Simulation summary

1. a-SiO₂ with 4.1 OH/nm², etch step (*O)2Si(OH)2 + HF(g) → (*O)SiF(OH)2 + *OH (HF breaking the Si-O back bond, with a neighbouring group of the surface as the proton's relay), initial Si site coordination: 4 O at 1.60/1.63/1.64/1.64 Å, A_cell = 1.45 nm²: HSE06-D3(BJ)//r²SCAN+rVV10 (remark: r2SCAN+rVV10 missed its lab check on barriers; one patch of a glass that a learned potential made; one site of one small amorphous model; the surface is metastable, as it has a lower form) activation energy from the adsorbed state 2.32 eV